| Compound | Theory | Remark | Result |
|---|---|---|---|
| I-42d CuInS2(103) on I-42d CuGaSe2(103), fit 3 | HSE06 hybrid DFT | not checked against measurements | valence band offset Ev(CuInS2) − Ev(CuGaSe2) -0.19 eV; conduction band offset Ec(CuInS2) − Ec(CuGaSe2) -0.37 eV |
| cubic BaSe(100)/cubic PbSe(100) stack | r2SCAN+rVV10 with HSE06 band edges | - | valence band offset Ev(BaSe) − Ev(PbSe) -1.18 eV |
| antifluorite Na2O(110)/pyrochlore-type La2Zr2O7(110) stack | r2SCAN+rVV10 with HSE06 band edges | - | valence band offset Ev(Na2O) − Ev(La2Zr2O7) 1.10 eV; conduction band offset Ec(Na2O) − Ec(La2Zr2O7) -0.86 eV |
| cubic BAs(111)B/hexagonal MoTe2(0001) stack | r2SCAN+rVV10 with HSE06 band edges | - | valence band offset Ev(BAs) − Ev(MoTe2) 0.06 eV; conduction band offset Ec(BAs) − Ec(MoTe2) 0.61 eV |